PBEsol run on Pd9MnHf2 (P4/mmm, tetragonal), neutral Mn_Hf center, supercell size: 24 atoms, reference: pure elements finished: formation energy = 3.12 eV
MS-B86bl run on Ti3NbGe5Si3 (P2), neutral Ge vacancy (next to 8 Ge, 2 Nb, 1 Si and 3 Ti), 36-atom cell, from the pure elements (remark: doubtful: it includes the strain energy of another functional's geometry) finished: formation energy = 1.99 eV
PET-OMAD-S (machine-learned potential) run on WTa3S6Se2 (Imm2, orthorhombic), neutral Se_S center (next to 2 Ta and 1 W), supercell size: 24 atoms, reference: pure elements (remark: doubtful: it includes the strain energy of another functional's geometry) finished: formation energy = 0.47 eV
r2SCAN run on MgScPd6 (P4/mmm), neutral Mg-on-Pd antisite (next to 8 Pd and 4 Sc), 32-atom cell, from the pure elements finished: formation energy = -0.46 eV
r2SCAN-L run on GaCu6Au (P-6m2, hexagonal), neutral V_Cu center (site 2 of 2), supercell size: 24 atoms, reference: pure elements (remark: doubtful: it includes the strain energy of another functional's geometry) finished: formation energy = 0.63 eV
optB88-vdW run on Pd3Se4 (R-3m, rhombohedral), neutral V_Se center (site 1 of 2), Pd-rich environment, 28 atoms per supercell (remark: doubtful: it includes the strain energy of another functional's geometry) finished: formation energy = 1.06 eV
rev-vdW-DF2 run on MoTiSeTe3 (P3m1, trigonal), neutral V_Te center (site 2 of 6), supercell size: 36 atoms, reference: pure elements (remark: doubtful: a reported test of magnetic order or of stability may not show what is said of it) finished: formation energy = 0.06 eV
MACE-MPA-0 (machine-learned potential) run on PdMg5 (P31m, trigonal), neutral V_Mg center (next to 10 Mg and 2 Pd), Mg-rich environment, 72 atoms per supercell finished: formation energy = 0.69 eV
PET-OMAD-S (machine-learned potential) run on Sn2In3RhLa3 (P31m, trigonal), neutral He_i center, supercell size: 27 atoms, reference: pure elements finished: formation energy = 1.02 eV
PBEsol run on AuPd3Fe (C2/c, monoclinic), neutral V_Fe center, supercell size: 30 atoms, reference: pure elements finished: formation energy = 1.42 eV
HSE06 run on CaFe4Al8 (I4/mmm), neutral Al vacancy (10-fold site), 26-atom cell, from the pure elements (remark: doubtful: it includes the strain energy of another functional's geometry) finished: formation energy = 1.96 eV
PET-OMat-S (machine-learned potential) run on AlPt4Mg2Si3 (P-4m2, tetragonal), neutral V_Al center, supercell size: 40 atoms, reference: pure elements finished: formation energy = 1.36 eV
PET-OMat-S (machine-learned potential) run on Sr3PtIn3Sn2 (P31m), neutral In vacancy, 27-atom cell, from the pure elements finished: formation energy = 1.16 eV
PET-OMat-S+D3(BJ) (machine-learned potential) run on CdHg3Zn2S6 (P3m1), neutral S-on-Hg antisite (site 3 of 3), 36-atom cell, from the pure elements finished: formation energy = 1.80 eV
r2SCAN+SOC run on ordered Hf0.5Zr0.5Sb0.5As0.5 (P-3m1, trigonal), neutral Sb_i center, supercell size: 32 atoms, reference: pure elements (remark: doubtful: it includes the strain energy of another functional's geometry) finished: formation energy = 4.85 eV
r2SCAN run on PtCu6Zn (P4/mmm), neutral Pt-on-Cu antisite (site 1 of 2), 32-atom cell, from the pure elements finished: formation energy = -0.34 eV